Simulation summary

Crystal; Space group; Method; Calculated band gap [eV]
Cu5FeO8; P-1; r2SCAN+U; 0.00